Computed values

When an ordered monolayer of the phosphonic acid C12H11O3P (R-PO(OH)2 → RPO3H* + ½ H2, R = biphenyl-4-yl) on bare Cu(100) (4.51 molecules per nm², 2 per cell) is calculated with r2SCAN+rVV10 on rev-vdW-DF2 geometries (remark: this kind of calculation missed its lab check; such changes were mostly too negative), the work function difference (coated minus uncoated) is -1.82 eV.
We ran BEEF-vdW on rev-vdW-DF2 geometries on an ordered monolayer of the phosphonic acid C10H6F17O3P (R-PO(OH)2 → RPO3H* + ½ H2, R = 1H,1H,2H,2H-perfluorodecyl) on bare (110)-oriented molybdenum surface (3.58 molecules per nm², 1 per cell) (remark: this kind of calculation missed its lab check; such changes were mostly too negative) and found that its work function difference (coated minus uncoated) is -0.18 eV.